{"compound": "amorphous InGaZnO4 quenched at 3 K/ps", "system": "O atom (bonded to 1 In, 2 Ga and 1 Zn; 3.24 Å from the defect) at interstitial H (charge -1; as H on metal; nearest metals Zn at 1.7 Å, Zn at 1.9 Å, In at 2.2 Å, Ga at 2.7 Å and Ga at 3.1 Å)", "method": "r²SCAN", "remark": "not checked against measurements; a learned potential made the glass; usually not the lowest form at this charge; includes a lasting rearrangement of the glass; without the cell's charged background, about 0.2 eV higher per unit of positive charge; with the core hole its sign may differ", "initial-state oxygen 1s core-electron binding energy minus its mean value in the film without defects [eV]": 0.15, "defect-induced initial-state shift in the O 1s binding energy of the same atom [eV]": 0.10}